Computed values

At the PBE level, ordered Ge0.5Si0.5O2 (Cmmm) ((100) in-plane biaxial strain of +1%) shows a static relative permittivity of 14.6.
At the PBE+D3 level, a free-standing 2D crystal of Bi3SbS3Te3 (strained +2% along both in-plane axes) shows an electron band mass of 0.11 m0.